{"formula": "FeNaO3", "sg": "R-3c, #167", "xc": "r²SCAN", "remark": "not the ground state; doubtful: the gap is so narrow that the bands may be inverted", "hole mass (harmonic mean over directions) [m_e]": 5.086}
{"formula": "yttrium niobate", "sg": "Cmc21, #36", "xc": "r2SCAN+rVV10", "hole mass (harmonic mean over directions) [m_e]": 2.079}
{"formula": "LaHI2", "sg": "P63/mmc, #194", "xc": "rVV10+SOC", "hole mass (harmonic mean over directions) [m_e]": 5.107}
{"formula": "Fr2GeCl4", "sg": "I4/mmm, #139", "xc": "r2SCAN+SOC", "hole mass (harmonic mean over directions) [m_e]": 0.240}
{"formula": "AlAuS2", "sg": "R-3m, #166", "xc": "rev-vdW-DF2", "hole mass (harmonic mean over directions) [m_e]": 0.627, "shear modulus (Hill average) [GPa]": 29.83, "Young's modulus (Hill average) [GPa]": 79.85, "elastic constant C11 [GPa]": 113.5, "elastic constant C12 [GPa]": 36.30}
{"formula": "Cd2Ag2Ba2S5", "sg": "C2/m, #12", "xc": "HISS", "hole mass (harmonic mean over directions) [m_e]": 0.601}
{"formula": "Mg3CdSeTe3", "sg": "P3m1, #156", "xc": "GLLB-SC", "hole mass (harmonic mean over directions) [m_e]": 0.420}
{"formula": "Zn3MgTeS2Se", "sg": "Amm2, #38", "xc": "PBEsol", "hole mass (harmonic mean over directions) [m_e]": 0.371, "shear modulus (Hill average) [GPa]": 24.00, "Young's modulus (Hill average) [GPa]": 63.31, "highest zone-centre vibration of the computed cell [cm⁻¹]": 371.2, "energy of mixing from MgZn3S3Se and MgZn3Te3Se in the Amm2 structure [meV/atom]": 56.72, "Poisson's ratio (Hill average)": 0.319}
{"formula": "KRbNaInF6", "sg": "F-43m", "xc": "PBEsol+D3", "remark": "doubtful", "hole mass (harmonic mean over directions) [m_e]": 3.175}
{"formula": "LiScTe2", "sg": "R-3m", "xc": "r²SCAN", "hole mass (harmonic mean over directions) [m_e]": 0.309}
{"formula": "ordered AlAs0.8Sb0.2", "sg": "I-4m2, #119", "xc": "mBJ", "remark": "doubtful", "hole mass (harmonic mean over directions) [m_e]": 0.332}
{"formula": "ScGa5N6", "sg": "Cm", "xc": "TM", "remark": "doubtful: the cell isn't fully relaxed", "hole mass (harmonic mean over directions) [m_e]": 0.558, "energy of mixing from GaN and ScN in the F-43m structure [meV/atom]": 39.73}
{"formula": "AuKBr2", "sg": "P63/mmc, #194", "xc": "AM05", "remark": "doubtful", "hole mass (harmonic mean over directions) [m_e]": 1.856}
{"formula": "LuScCF2", "sg": "C2/m", "xc": "rev-vdW-DF2", "remark": "doubtful", "hole mass (harmonic mean over directions) [m_e]": 0.844}
{"formula": "Al2CdTe4", "sg": "P-42m, #111", "xc": "revTPSS", "remark": "doubtful", "hole mass (harmonic mean over directions) [m_e]": 0.626}
{"formula": "Al2Ga2InSb5", "sg": "I-4m2, #119", "xc": "r2SCAN+D3(BJ)-ATM+SOC", "hole mass (harmonic mean over directions) [m_e]": 0.096}
{"formula": "HgZnC4N4Se3S", "sg": "P1, #1", "xc": "TASK", "remark": "doubtful", "hole mass (harmonic mean over directions) [m_e]": 3.197}
{"formula": "Al2CuAgS4", "sg": "I-42m, #121", "xc": "LDA", "hole mass (harmonic mean over directions) [m_e]": 0.499}
{"formula": "ScAlGe2O7", "sg": "C2, #5", "xc": "LDA", "hole mass (harmonic mean over directions) [m_e]": 3.244}
{"formula": "NaGeP", "sg": "P3m1, #156", "xc": "LDA (VWN)", "hole mass (harmonic mean over directions) [m_e]": 0.429}
{"formula": "BaRbSbCl6", "sg": "P312, #149", "xc": "AM05", "remark": "doubtful", "hole mass (harmonic mean over directions) [m_e]": 4.011}
{"formula": "InYSe3", "sg": "R3c, #161", "xc": "PBEsol", "hole mass (harmonic mean over directions) [m_e]": 1.173, "shear modulus (Hill average) [GPa]": 15.24, "Young's modulus (Hill average) [GPa]": 42.25, "elastic constant C11 [GPa]": 90.92, "elastic constant C12 [GPa]": 59.86, "elastic constant C13 [GPa]": 46.83}
{"formula": "ScCuGeS4", "sg": "I-4, #82", "xc": "TASK", "remark": "doubtful", "hole mass (harmonic mean over directions) [m_e]": 3.423}
{"formula": "ZnCd3STe3", "sg": "Amm2, #38", "xc": "TASK", "hole mass (harmonic mean over directions) [m_e]": 0.297}
{"formula": "Na2SiS3", "sg": "Cmc21", "xc": "r²SCAN", "hole mass (harmonic mean over directions) [m_e]": 1.294}
{"formula": "NaKTl2Br4", "sg": "Cmmm", "xc": "MS1", "remark": "doubtful", "hole mass (harmonic mean over directions) [m_e]": 0.395}
{"formula": "Ga2Li2Se3Te", "sg": "C2, #5", "xc": "LDA", "hole mass (harmonic mean over directions) [m_e]": 0.392}
{"formula": "SnPt2S4Se2", "sg": "P3m1", "xc": "optB88-vdW", "hole mass (harmonic mean over directions) [m_e]": 1.347}
{"formula": "RbClF2", "sg": "R-3m, #166", "xc": "r²SCAN", "remark": "doubtful", "hole mass (harmonic mean over directions) [m_e]": 3.910}
{"formula": "AuLiO2", "sg": "Cmcm, #63", "xc": "vdW-DF2", "remark": "doubtful", "hole mass (harmonic mean over directions) [m_e]": 1.924}
{"formula": "Ga3BN2P2", "sg": "P-4m2, #115", "xc": "PBEsol", "remark": "doubtful: the gap is so narrow that the bands may be inverted", "hole mass (harmonic mean over directions) [m_e]": 0.216}
{"formula": "SnHfSi2O8", "sg": "I-4m2, #119", "xc": "r²SCAN", "hole mass (harmonic mean over directions) [m_e]": 2.274}